1. CaO6V2 (space group #12), Cr atom occupying a vanadium lattice site (Cr_V), site fraction 1/6: r2SCAN0 calculated gap between the highest occupied and lowest unoccupied levels 4.428 eV, net μ_spin per cell 1 Bohr magnetons, maximum spin magnetic moment on a single atom 0.906 Bohr magnetons
2. InGa6As4Sb3 (space group P1), neutral Sb-on-Ga antisite (site 2 of 6), 28-atom cell: vdW-DF2 calculated gap between the highest occupied and lowest unoccupied levels 0.000 eV
3. InAsS3 (space group Pnma), Si substituting for As, 1 in 8: DD-RSH-CAM calculated gap between the highest occupied and lowest unoccupied levels 0.000 eV
4. orthorhombic InS, Rh atom occupying an In lattice site (Rh_In), dopant: Rh, 25%: rev-vdW-DF2 calculated gap between the highest occupied and lowest unoccupied levels 0.000 eV
5. Ge5Si3 (space group #6), Bi atom occupying a Si lattice site (Bi_Si) (site 2 of 3), site fraction 1/24: GFN1-xTB (tight binding) calculated gap between the highest occupied and lowest unoccupied levels 0.000 eV
6. Cd2Mg3O7Zn2 (space group #8), Ni atom occupying a Zn lattice site (Ni_Zn) (site 1 of 2), site fraction 1/6: HSE06 hybrid DFT calculated gap between the highest occupied and lowest unoccupied levels 1.841 eV, net μ_spin per cell 2 Bohr magnetons, maximum spin magnetic moment on a single atom 1.716 Bohr magnetons
7. orthorhombic O3W (space group #60), Ru atom occupying a W lattice site (Ru_W), site fraction 1/8: r2SCAN+rVV10 calculated gap between the highest occupied and lowest unoccupied levels 0.192 eV
8. GeSnTe2 (space group #8): DFT (PBEsol) calculated gap between the highest occupied and lowest unoccupied levels 0.032 eV, calculated widest DOS gap near the Fermi level EF 0.284 eV